Formula, System, Functional, Remark, IR intensity per cell with the field normal to the surface [km/mol]
"hydroxylated α-cristobalite SiO2(101) (single silanols, 4.9 OH/nm²)", "band of the antisymmetric C-H stretch of CH3 bonded to N (the lower in wavenumber of 2 such; 2 modes per cell) at the reacting site after the step Al-O-H* + Hf(NMe2)4 → Al-O-Hf(NMe2)3* + HNMe2 (earlier: AlMe3 monomer binds at O-H and loses Me as CH4, then H2O replaces the grafted group's Me with OH, releasing CH4 (twice)), 1.6 nm² surface cell", r²SCAN+rVV10, not checked against measurements; the product may have lower forms, 6.9